compound	case	theory	remark	segregation energy from its most stable form, off the lattice sites beside an empty Co site, in bulk CoSi2 (negative if bound) [eV]
Ta substituting for Co at the coincidence interface of Si-terminated CoSi2(111) with Ta-terminated WC-type TaN(0001)	substitution at the most open Co site, coverage one solute per 0.86 nm², 7 and 12 surface cells matched, relative rotation 10.9°, TaN strained -2.2% and -2.2%	DFT-r2SCAN	not checked against measurements; an idealized interface, with no sites tried inside the TaN	-1.40
CoSi2 (fluorite, C1), Σ11 (113)[1-10] symmetric tilt GB, W on Co site	substituted for Co where the boundary is most open, one solute atom per 0.94 nm² of grain boundary	DFT-r2SCAN	not checked against measurements	-1.88